DFT results

SiGe (P-4m2), Bi substituting for Ge (next to 4 Si), 1 in 32
functional: WC
remark: doubtful: it includes the strain energy of another functional's geometry
substitution energy: 1.32 eV

ordered Ga0.4Al0.6P0.2As0.8 (Imm2, orthorhombic)
functional: PBEsol
remark: doubtful: it relaxed to a cell whose proportions differ from the given one's by over 8%
atomic volume: 22.3 Å³/atom

IrAsTe, (010) slab, around 12 angstroms thick, outermost tellurium swapped out for selenium
functional: evGW0@r2SCAN
calculated direct gap E_g,dir: 1.419 eV

MgCuAs (P63mc), (10-10) surface, 7.1 Å film
functional: r²SCAN
conduction band minimum below the vacuum level: 4.18 eV

ZrCoSi (P21/m), (010) surface, 3.8 Å film
functional: HSE06
remark: doubtful: it includes the strain energy of another functional's geometry
γ_surf: 2.40 J/m^2

TeSe2 (C2, monoclinic), freestanding sheet, N = 3 layers
functional: r2SCAN+D3(BJ)
VBM depth below vacuum: 5.26 eV

cubic dimagnesium germanide(1 1 0) surface, 6.7 Å slab
functional: HSE06
calculated bandgap energy: 0.19 eV
measured: bulk Mg2Ge (Fm-3m): band gap 0.57 eV

Hf2Zn3Al3 (Pmmm, orthorhombic), Ga incorporated on the Zn sublattice (GaZn) (next to 4 Al, 4 Hf and 4 Zn), 1 out of 12
functional: r²SCAN
substitution energy: -0.28 eV

TiV5Sb2 (P-4m2), neutral V-on-Ti antisite, 32-atom cell
functional: LDA
density of electronic states g(E) within roughly 0.4 eV on either side of the Fermi level: 1.130 states/eV per atom

GaAl2As3 (Pmn21), (100) surface, 4.0 Å film
functional: r²SCAN
conduction band minimum below the vacuum level: 3.60 eV

ordered W0.75Mo0.25(1 0 0) surface (I4/mmm, tetragonal), 6.7 Å slab
functional: PBEsol
vacuum work function: 4.86 eV

GaAl5P6 (P-4m2, tetragonal)
functional: TPSS
calculated maximum gap around the Fermi energy: 1.638 eV
calculated energy gap between occupied and unoccupied states: 1.638 eV

ordered Ge0.5Si3Sn0.5C3 (Cm, monoclinic), neutral Li interstitial defect (Li(i)), pure-element reservoirs, 42-atom supercell
functional: MACE-MPA-0 (machine-learned potential)
formation energy: 0.94 eV

Ca2SCl2 (R-3m, rhombohedral), Se incorporated on the S sublattice (SeS), 1 out of 7
functional: HSE06+D3(BJ)
remark: doubtful: it includes the strain energy of another functional's geometry
substitution energy: 0.44 eV

NaMgCuF6(11-20) surface (P312, trigonal), 5.1 Å slab
functional: HISS
remark: doubtful: the run may have ended in a false, metastable or unconverged electronic or spin state
VBM depth below vacuum: 10.46 eV

Co2PdNi (P-6m2), (11-20) surface, 3.8 Å film
functional: vdW-DF2
vacuum work function: 4.62 eV

CaSb7Te6 (R3m, rhombohedral), dopants far apart
functional: PBEsol
calculated energy gap between occupied and unoccupied states: 0.000 eV

TiVPt6 (P4/mmm, tetragonal)
functional: r²SCAN
density of electronic states g(E) within roughly 0.4 eV on either side of the Fermi level: 0.645 states/eV per atom
DOS spin polarization near E_F: 43.88 %
maximum site-projected spin moment: 1.811 Bohr magnetons

WTiSi2C4(11-20) surface (P3m1, trigonal), 4.7 Å slab
functional: HSE12s
density of electronic states g(E) within roughly 0.2 eV on either side of the Fermi level: 0.106 states/eV per atom

Pb4CdS5 (I4/m), (001) surface, 5.9 Å film
functional: PBEsol
conduction band minimum below the vacuum level: 3.02 eV

HgZnS2 (Cm)
functional: HSE06
heat of formation: -0.60 eV atom⁻¹

Cu3Au-type PtCu3, Mo incorporated on the Cu sublattice (MoCu), 1 out of 24
functional: PBEsol
substitution energy: 0.54 eV

Tl2Se5 (C2/m)
functional: PBEsol
heat of formation: -0.14 eV atom⁻¹

WPtAu(0 0 1) surface (P4/nmm, tetragonal), 12.3 Å slab
functional: optB88-vdW
density of electronic states g(E) within roughly 0.2 eV on either side of the Fermi level: 0.355 states/eV per atom